With DFT-LDA, we obtain for MnCo3Al2 (P-3m1) (+3% uniaxial strain along [0001]) an average DOS within approximately ±0.4 eV of the Fermi level of 0.702 states/eV per atom, a degree of spin polarisation around EF of 51.00 % and a maximum atom-resolved spin moment of 2.583 Bohr magnetons.

Calculations on Ag4ZnCdO8 (F-43m) with r2SCAN meta-GGA (remark: doubtful: the cells may be in different spin or electronic states, so their differences needn't come from the stated change) yield an average DOS within approximately ±0.4 eV of the Fermi level of 0.927 states/eV per atom.